DFT results

Within r2SCAN+rVV10, the (10-14) face of Ta-W compound Ta5W2 in R-3m is found to have a workfunction of 4.19 eV.
The (11-20) face of Sc-Hf compound ScHf in P-6m2 was studied in PBEsol, where its workfunction equals 3.19 eV.
Within r2SCAN, the (017) face of Ba3Pt4As4 (barium platinum arsenide) in Immm is found to have a workfunction of 3.47 eV.
The (110) face of Ba-Rh-Sn compound Ba3Rh4Sn4 in I-43m was studied in r2SCAN, where its workfunction equals 2.24 eV.
The (112) face of Y-Au-Al compound Y3Au4Al7 in C2/m was studied in r2SCAN, where its workfunction equals 4.09 eV.
Within r2SCAN, the (10-11) face of LuFe4B (lutetium iron boride) in P6/mmm is found to have a workfunction of 3.70 eV.
cubic perovskite BaVO3 (211) was studied in r2SCAN, where its workfunction equals 3.38 eV.
Within r2SCAN, the (001) surface of YPd5Ga2 in I4/mmm is found to have a workfunction of 4.37 eV.